According to PET-MAD-S 1.6 (machine-learned potential), cubic TiOs2Sn (No. 225) (on the lattice of TiOs2Ge) has a lowest zone-center optical phonon frequency (negative if imaginary) of 215.4 cm-1.
According to r²SCAN, tetragonal AuCu2VSe4 (No. 111) has a lowest zone-center optical phonon frequency (negative if imaginary) of 44.72 cm-1, a directionally averaged lattice thermal conductivity κ_L at 300 K of 2.458 W/(m K), a 300 K lattice thermal conductivity (LTC) transverse to the c axis of 2.579 W/(m K), a c-axis lattice thermal conductivity at 300 K of 2.215 W/(m K) and a direction-averaged lattice contribution to the thermal conductivity at 300 K with every element isotopically pure of 2.470 W/(m K).